First-principles data

harmonic transition-state theory on rev-vdW-DF2 predicts that the surface reaction SiH₃OC(CF₃)(CHC(CF₃)(O))(ads) → hfac(ads) + SiH₃(ads) on Ir(111) (hfac: hexafluoroacetylacetonate) (remark: this method missed its lab check on barriers; the path may rise further; it probably has a faster way to split; only an estimate, as no saddle converged; further bonds break past the saddle) has a log10 of the forward rate constant in s⁻¹ at 200 °C of 10.6, a log10 of the forward rate constant in s⁻¹ at 300 °C of 10.9, a log10 of the forward rate constant in s⁻¹ at 400 °C of 11.1, a log10 of the reverse rate constant in s⁻¹ at 300 °C, per site at unit coverages of -5.2 and a log10 of the reactive sticking probability at 300 °C of -5.4.
harmonic transition-state theory on rev-vdW-DF2 predicts that the step H₂O* + I* → HI* + OH* on the η2-CuAl(001) surface terminated by Al/Cu (setting b < c < a) (remark: this method missed its lab check on barriers; a lower minimum lies just before the saddle) has a log10 of the forward reaction rate per site in s⁻¹ at unit coverages and 200 °C of 3.9, a log10 of the forward reaction rate per site in s⁻¹ at unit coverages and 300 °C of 5.6 and a log10 of the forward reaction rate per site in s⁻¹ at unit coverages and 400 °C of 6.9.
harmonic transition-state theory on optB88-vdW//rev-vdW-DF2 predicts that the elementary step (CH₃)₂NNH₂* → N(CH₃)₂* + NH₂* on the Mo(110) surface precovered by acetylacetonate (2.3 per nm²) (1.75 nm² cell, acac: acetylacetonate) (remark: the same calculation in rev-vdW-DF2 missed its lab check on clean surfaces' barriers; the layer has a lower arrangement that the search missed; may be too fast, as any rise to the separated fragments isn't counted) has a log10 of the forward rate constant in s⁻¹ at 200 °C of 9.8, a log10 of the forward rate constant in s⁻¹ at 300 °C of 10.5 and a log10 of the forward rate constant in s⁻¹ at 400 °C of 10.9.
harmonic transition-state theory on optB88-vdW//rev-vdW-DF2 predicts that the reaction RuO₄* → RuO₃* + O* on Ru/Si-terminated CsCl-type RuSi(110) precovered with 14.4 Si per nm² (simulation cell of 0.97 nm² in the surface plane) (remark: the same calculation in rev-vdW-DF2 missed its lab check on clean surfaces' barriers; the surface itself rearranges; the layer rearranges into a higher form than its reference, and a lower one may exist; it may split as it lands; the barrier may be far too high, as the top wasn't joined to the reactant; no saddle, as the path falls straight to the products; may be too fast, as any rise to the separated fragments isn't counted; further bonds break past the saddle) has a log10 of the forward rate constant in s⁻¹ at 200 °C of 5.7, a log10 of the forward rate constant in s⁻¹ at 300 °C of 6.9 and a log10 of the forward rate constant in s⁻¹ at 400 °C of 7.8.
harmonic transition-state theory on optB88-vdW//rev-vdW-DF2 gives the elementary step *SiBr₂Cl → *SiBrCl + *Br on the Si/Ti-terminated (131) facet of TiSi₂ (C54 structure, a < b < c) (remark: the same calculation in rev-vdW-DF2 missed its lab check on barriers; the saddle is mainly another motion than the bond's breaking; further bonds break past the saddle) a log10 of the forward rate constant in s⁻¹ at 200 °C of 7.1, a log10 of the forward rate constant in s⁻¹ at 300 °C of 8.0, a log10 of the forward rate constant in s⁻¹ at 400 °C of 8.6 and a log10 of the reverse rate constant in s⁻¹ at 300 °C, per site at unit coverages of -1.9.
harmonic transition-state theory on RPBE//rev-vdW-DF2 predicts that H loss from COH* to give CO* and H* on the Si-terminated (210) facet of HfSi (axis convention b < c < a) has a log10 of the forward rate constant in s⁻¹ at 200 °C of 8.3, a log10 of the forward rate constant in s⁻¹ at 300 °C of 9.1, a log10 of the forward rate constant in s⁻¹ at 400 °C of 9.8 and a log10 of the reverse rate constant in s⁻¹ at 300 °C, per site at unit coverages of 1.3.
harmonic transition-state theory on RPBE//rev-vdW-DF2 predicts that the reaction SiF4* → SiF3* + F* on Si-terminated Mo3Si(110) precovered with 14.8 Si per nm² (1.35 nm² cell) (remark: the layer has a lower arrangement that the search missed; the reactant is unbound in this method, so this means little) has a log10 of the forward rate constant in s⁻¹ at 200 °C of -3.6, a log10 of the forward rate constant in s⁻¹ at 300 °C of -1.0 and a log10 of the forward rate constant in s⁻¹ at 400 °C of 0.9.
harmonic transition-state theory on RPBE//rev-vdW-DF2 gives the reaction HfCp(NH)Cl2* → HfCpCl2* + NH* on Hf/N-terminated HfN(100) a log10 of the forward rate constant in s⁻¹ at 200 °C of -4.4, a log10 of the forward rate constant in s⁻¹ at 300 °C of -1.4, a log10 of the forward rate constant in s⁻¹ at 400 °C of 0.7 and a log10 of the reverse rate constant in s⁻¹ at 300 °C, per site at unit coverages of 6.7.
harmonic transition-state theory on r2SCAN+rVV10//rev-vdW-DF2 gives the reaction RuO(dmpd)* → RuO* + dmpd* on Ru(0001) (dmpd: 2,4-dimethylpentadienyl) (remark: the same calculation in rev-vdW-DF2 missed its lab check on barriers; close to its periodic image, so may depend on the cell's size; the barrier may be far too high, as the path may not begin at the reactant's lowest pose; the saddle is mainly another motion than the bond's breaking) a log10 of the forward rate constant in s⁻¹ at 200 °C of 3.4, a log10 of the forward rate constant in s⁻¹ at 300 °C of 5.0, a log10 of the forward rate constant in s⁻¹ at 400 °C of 6.2 and a log10 of the reverse rate constant in s⁻¹ at 300 °C, per site at unit coverages of 4.3.
harmonic transition-state theory on optB88-vdW//rev-vdW-DF2 gives the reaction Ni(acac)2* → Ni(CH3C(O)CHC(CH2)O)(acac)* + H* on Ni/Si-terminated NiSi(111) precovered with 5.2 Cl per nm² (1.54 nm² cell, acac: acetylacetonate) (remark: the same calculation in rev-vdW-DF2 missed its lab check on clean surfaces' barriers; the layer rearranges into a higher form than its reference, and a lower one may exist; the search may have missed a lower arrangement of the layer; may be too fast, as any rise to the separated fragments isn't counted) a log10 of the forward rate constant in s⁻¹ at 200 °C of 0.2, a log10 of the forward rate constant in s⁻¹ at 300 °C of 2.3 and a log10 of the forward rate constant in s⁻¹ at 400 °C of 3.9.
harmonic transition-state theory on rev-vdW-DF2 gives the reaction AlH2(iPr-amd)* → AlH(iPr-amd)* + H* on Al/Cu-terminated θ-CuAl2(101) (iPr-amd: N,N'-diisopropylacetamidinate) (remark: this method missed its lab check on barriers) a log10 of the forward rate constant in s⁻¹ at 200 °C of 11.0, a log10 of the forward rate constant in s⁻¹ at 300 °C of 11.5, a log10 of the forward rate constant in s⁻¹ at 400 °C of 11.8, a log10 of the reverse rate constant in s⁻¹ at 300 °C, per site at unit coverages of 7.7 and a log10 of the reactive sticking probability at 300 °C of 0.0.
harmonic transition-state theory on RPBE//rev-vdW-DF2 gives the reaction Rh(cod)(Cp)* → Rh(cyclo[CH2CH2CHCHCH2CHCHCH])(Cp)* + H* on Rh(211) precovered with 7.9 O per nm² (1.78 nm² cell, cod: 1,5-cyclooctadiene) (remark: the surface itself rearranges; the layer rearranges into a higher form than its reference, and a lower one may exist; an adsorbate's ring lies on the surface, and has nearly left its metal; the barrier may be too high, as the path starts above the reactants' lowest state; may be too fast, as any rise to the separated fragments isn't counted; the reactant is unbound in this method, so this means little) a log10 of the forward rate constant in s⁻¹ at 200 °C of 4.3, a log10 of the forward rate constant in s⁻¹ at 300 °C of 5.8 and a log10 of the forward rate constant in s⁻¹ at 400 °C of 6.8.
harmonic transition-state theory on optB88-vdW//rev-vdW-DF2 gives the reaction Ru(chd)(CO)2* → Ru(CO)2* + chd* on Al/Ru-terminated RuAl(110) (chd: 1,3-cyclohexadiene) (remark: the same calculation in rev-vdW-DF2 missed its lab check on barriers; DFT didn't follow the whole path) a log10 of the forward rate constant in s⁻¹ at 200 °C of 1.8, a log10 of the forward rate constant in s⁻¹ at 300 °C of 3.8, a log10 of the forward rate constant in s⁻¹ at 400 °C of 5.3 and a log10 of the reverse rate constant in s⁻¹ at 300 °C, per site at unit coverages of 5.9.
harmonic transition-state theory on optB88-vdW//rev-vdW-DF2 predicts that AlH(CH₃)₂* dissociation to Al(CH₃)₂* and H* on the Al/Ni-terminated NiAl(110) surface at a preadsorbed PF₃ coverage of 3.2 nm⁻² (simulation cell of 0.94 nm² in the surface plane) (remark: the same calculation in rev-vdW-DF2 missed its lab check on clean surfaces' barriers) has a log10 of the forward rate constant in s⁻¹ at 200 °C of 12.7, a log10 of the forward rate constant in s⁻¹ at 300 °C of 12.9, a log10 of the forward rate constant in s⁻¹ at 400 °C of 13.0, a log10 of the reverse rate constant in s⁻¹ at 300 °C, per site at unit coverages of 11.7 and a base-10 logarithm of the reaction probability per incident gas molecule at 300 °C, if not blocked by the layer of 0.0.
harmonic transition-state theory on r2SCAN+rVV10//rev-vdW-DF2 gives Ti(NH₂)(HI)I₂(a) → Ti(NH₂)I₂(a) + HI(a), TiN(100), N/Ti termination (remark: the same calculation in rev-vdW-DF2 missed its lab check on barriers; a bond is so stretched that an adsorbate may be little more than its pieces; no saddle was found on the path) a log10 of the forward rate constant in s⁻¹ at 200 °C of 11.3, a log10 of the forward rate constant in s⁻¹ at 300 °C of 11.8 and a log10 of the forward rate constant in s⁻¹ at 400 °C of 12.1.
harmonic transition-state theory on optB88-vdW//rev-vdW-DF2 gives CoCl₂* dissociation to CoCl* and Cl* on the Co/Si-terminated CoSi(100) surface with 13.7 preadsorbed Si atoms per nm² (simulation cell of 1.17 nm² in the surface plane) (remark: the same calculation in rev-vdW-DF2 missed its lab check on clean surfaces' barriers; it may split as it lands; the saddle has no imaginary mode on a rigid slab) a log10 of the forward rate constant in s⁻¹ at 200 °C of 12.4, a log10 of the forward rate constant in s⁻¹ at 300 °C of 12.4 and a log10 of the forward rate constant in s⁻¹ at 400 °C of 12.5.